Computed values

CsVSe₂ [C2/c], AFM stacking of FM (110) layers by DFT-PBEsol → volume 31.8 Å³/atom